compound  symmetry  system  method  volume [Å³/atom]
BaSrGa4Te8  C2  -0.75% uniaxial strain along [001]  DFT (PBEsol)  32.5